Computed values

According to r2SCAN+rVV10//rev-vdW-DF2, CH<sub>3</sub>NH<sub>2</sub>* dissociation into CH<sub>3</sub>* + NH<sub>2</sub>* on the nitrogen-terminated (10-11) surface of ε-TaN (remark: not checked against measurements) has a reaction energy for separately adsorbed reactants and products of -1.59 eV.